r2SCAN predicts that Al₃In₂RhY₃ (P-62m, No. 189) has a plasma energy of 3.08 eV, an rms electron group velocity at EF of 5.22 ×10⁵ m/s, a product of electrical resistivity ρ and carrier mean free path λ of 28.0 ×10⁻¹⁶ Ω m², a minimum plasma energy ħω_p of 2.91 eV, a maximum Drude plasma frequency of 3.16 eV and a product of resistivity and electron mean free path along the most favourable axis of 27.7 ×10⁻¹⁶ Ω m².
r2SCAN predicts that Sn₂AuPd₂ (P-3m1, No. 164) has a plasma energy of 5.30 eV, an rms electron group velocity at EF of 9.03 ×10⁵ m/s, a product of electrical resistivity ρ and carrier mean free path λ of 16.2 ×10⁻¹⁶ Ω m², a minimum plasma energy ħω_p of 4.50 eV, a maximum Drude plasma frequency of 5.65 eV and a product of resistivity and electron mean free path along the most favourable axis of 14.5 ×10⁻¹⁶ Ω m².
r2SCAN gives LaCo4Ge6 (I-42m) a plasma energy of 2.48 eV, an rms electron group velocity at EF of 2.93 ×10⁵ m/s, a product of electrical resistivity ρ and carrier mean free path λ of 25.5 ×10⁻¹⁶ Ω m², a minimum plasma energy ħω_p of 1.26 eV, a maximum Drude plasma frequency of 2.91 eV and a product of resistivity and electron mean free path along the most favourable axis of 19.0 ×10⁻¹⁶ Ω m².
r2SCAN gives Ga₄Co₂FeMn (C2/m, No. 12) a plasma energy of 2.59 eV, an rms electron group velocity at EF of 3.33 ×10⁵ m/s, a product of electrical resistivity ρ and carrier mean free path λ of 26.1 ×10⁻¹⁶ Ω m², a minimum plasma energy ħω_p of 2.09 eV, a maximum Drude plasma frequency of 3.13 eV and a product of resistivity and electron mean free path along the most favourable axis of 17.9 ×10⁻¹⁶ Ω m².
r2SCAN gives Sr2NiIr3As4 (P-4m2) a plasma energy of 3.84 eV, an rms electron group velocity at EF of 4.50 ×10⁵ m/s, a product of electrical resistivity ρ and carrier mean free path λ of 16.6 ×10⁻¹⁶ Ω m², a minimum plasma energy ħω_p of 2.33 eV, a maximum Drude plasma frequency of 4.41 eV and a product of resistivity and electron mean free path along the most favourable axis of 12.6 ×10⁻¹⁶ Ω m².
r2SCAN gives Pd3As2 (Ibam) a plasma energy of 4.52 eV, an rms electron group velocity at EF of 5.91 ×10⁵ m/s, a product of electrical resistivity ρ and carrier mean free path λ of 15.9 ×10⁻¹⁶ Ω m², a minimum plasma energy ħω_p of 4.06 eV, a maximum Drude plasma frequency of 5.07 eV and a product of resistivity and electron mean free path along the most favourable axis of 13.2 ×10⁻¹⁶ Ω m².
r2SCAN predicts that La2Ir2Al (C2/c) has a plasma energy of 2.27 eV, an rms electron group velocity at EF of 3.32 ×10⁵ m/s, a product of electrical resistivity ρ and carrier mean free path λ of 33.9 ×10⁻¹⁶ Ω m², a minimum plasma energy ħω_p of 2.14 eV, a maximum Drude plasma frequency of 2.49 eV and a product of resistivity and electron mean free path along the most favourable axis of 28.6 ×10⁻¹⁶ Ω m².
r2SCAN gives Y (Fmm2) a plasma energy of 2.31 eV, an rms electron group velocity at EF of 2.45 ×10⁵ m/s, a product of electrical resistivity ρ and carrier mean free path λ of 25.1 ×10⁻¹⁶ Ω m², a minimum plasma energy ħω_p of 0.57 eV, a maximum Drude plasma frequency of 2.94 eV and a product of resistivity and electron mean free path along the most favourable axis of 15.5 ×10⁻¹⁶ Ω m².
r²SCAN+rVV10 predicts that Ag3AuTe2 (P-1) has a plasma energy of 1.87 eV, an rms electron group velocity at EF of 4.01 ×10⁵ m/s, a product of electrical resistivity ρ and carrier mean free path λ of 64.6 ×10⁻¹⁶ Ω m², a minimum plasma energy ħω_p of 1.43 eV, a maximum Drude plasma frequency of 2.21 eV and a product of resistivity and electron mean free path along the most favourable axis of 50.2 ×10⁻¹⁶ Ω m².
r2SCAN gives CeAsOSe2 (P21/m) a plasma energy of 2.15 eV, an rms electron group velocity at EF of 2.24 ×10⁵ m/s, a product of electrical resistivity ρ and carrier mean free path λ of 55.6 ×10⁻¹⁶ Ω m², a minimum plasma energy ħω_p of 0.19 eV, a maximum Drude plasma frequency of 3.20 eV and a product of resistivity and electron mean free path along the most favourable axis of 33.1 ×10⁻¹⁶ Ω m².
r2SCAN predicts that AlGaNi₂Fe₂Ti₂ (P-4m2, No. 115) has a plasma energy of 3.41 eV, an rms electron group velocity at EF of 3.66 ×10⁵ m/s, a product of electrical resistivity ρ and carrier mean free path λ of 15.9 ×10⁻¹⁶ Ω m², a minimum plasma energy ħω_p of 3.40 eV, a maximum Drude plasma frequency of 3.41 eV and a product of resistivity and electron mean free path along the most favourable axis of 15.4 ×10⁻¹⁶ Ω m².
r2SCAN predicts that Co2PdSe4 (Fd-3m) has a plasma energy of 2.66 eV, an rms electron group velocity at EF of 3.25 ×10⁵ m/s and a product of electrical resistivity ρ and carrier mean free path λ of 25.4 ×10⁻¹⁶ Ω m².
r2SCAN predicts that InRh₂La₂ (P4/mbm, No. 127) has a plasma energy of 2.74 eV, an rms electron group velocity at EF of 3.45 ×10⁵ m/s, a product of electrical resistivity ρ and carrier mean free path λ of 24.6 ×10⁻¹⁶ Ω m², a minimum plasma energy ħω_p of 2.36 eV, a maximum Drude plasma frequency of 3.36 eV and a product of resistivity and electron mean free path along the most favourable axis of 16.7 ×10⁻¹⁶ Ω m².
r2SCAN predicts that InZnLa₃ (Cmcm, No. 63) has a plasma energy of 2.78 eV, an rms electron group velocity at EF of 3.46 ×10⁵ m/s, a product of electrical resistivity ρ and carrier mean free path λ of 23.6 ×10⁻¹⁶ Ω m², a minimum plasma energy ħω_p of 1.92 eV, a maximum Drude plasma frequency of 3.28 eV and a product of resistivity and electron mean free path along the most favourable axis of 17.6 ×10⁻¹⁶ Ω m².
r2SCAN gives Fe₃Nb (R-3m, No. 166) a plasma energy of 2.50 eV, an rms electron group velocity at EF of 1.72 ×10⁵ m/s, a product of electrical resistivity ρ and carrier mean free path λ of 15.8 ×10⁻¹⁶ Ω m², a minimum plasma energy ħω_p of 1.94 eV, a maximum Drude plasma frequency of 2.73 eV and a product of resistivity and electron mean free path along the most favourable axis of 13.7 ×10⁻¹⁶ Ω m².
r2SCAN predicts that ZnNi₄Ti (F-43m, No. 216) has a plasma energy of 2.98 eV, an rms electron group velocity at EF of 2.47 ×10⁵ m/s and a product of electrical resistivity ρ and carrier mean free path λ of 14.5 ×10⁻¹⁶ Ω m².